First-principles data

monoclinic Nb4AsP3 (Cc), Cc atomic arrangement with 38% mixed pairs by LDA => energy relative to the C2 ordering -5.955 meV/atom
monoclinic YLuSi2O7 (C2/c) by vdW-DF-cx (remark: doubtful: it includes the strain energy of another functional's geometry) => energy relative to the C2 ordering 1.926 meV/atom
Nb3AsP2 (Cc) by optB88-vdW => energy relative to the C2 ordering 1.549 meV/atom
monoclinic Ga2Al2NP3 (Pm) by r2SCAN+D3(BJ) (remark: doubtful: it includes the strain energy of another functional's geometry) => energy relative to the C2 ordering 1.373 meV/atom
orthorhombic In2Ga2AlSb5 (F222) by PET-OMAD-S (machine-learned potential) => energy relative to the C2 ordering -1.447 meV/atom
monoclinic TaNbP2 (Pc), Pc atomic arrangement with 75% mixed pairs by PBEsol => energy relative to the C2 ordering -0.022 meV/atom
orthorhombic Ti2SiGe3 (C2221) by revPBE (remark: doubtful: it includes the strain energy of another functional's geometry) => energy relative to the C2 ordering -5.860 meV/atom
monoclinic SnGeTe2 (C2/m), R-3m ordered phase by WC (remark: doubtful: it includes the strain energy of another functional's geometry) => energy relative to the C2 ordering -5.852 meV/atom
triclinic Ag2Ga2SeS3 (P1), P1 atomic arrangement with 58% mixed pairs by LDA (remark: doubtful: it includes the strain energy of another functional's geometry) => energy relative to the C2 ordering 72.59 meV/atom
monoclinic Li2TaNbO6 (C2/m) by PBE (remark: doubtful: it includes the strain energy of another functional's geometry) => energy relative to the C2 ordering -0.666 meV/atom
Ag2In2SeTe3 (Amm2) by r2SCAN+rVV10 (remark: doubtful: it includes the strain energy of another functional's geometry) => energy relative to the C2 ordering 65.92 meV/atom
monoclinic Sc3InGa2N6 (C2/m), C2/m atomic arrangement with 53% mixed pairs by WC (remark: doubtful: it includes the strain energy of another functional's geometry) => energy relative to the C2 ordering -0.569 meV/atom
Mg3Zn5O8 (Pm) by MACE-MPA-0 (machine-learned potential) => energy relative to the C2 ordering 1.773 meV/atom
monoclinic TiIrBr6 (C2/c) by PBE+rVV10L (remark: doubtful: it includes the strain energy of another functional's geometry) => energy relative to the C2 ordering -23.20 meV/atom
Cd2Sn2AsP3 (Pc) by r2SCAN+D3(BJ) (remark: doubtful: it includes the strain energy of another functional's geometry) => energy relative to the C2 ordering 31.16 meV/atom
LuScTi2O7 (C2/c) by PBEsol => energy relative to the C2 ordering 4.080 meV/atom, reciprocal of the direction-averaged inverse hole effective mass 1.414 m₀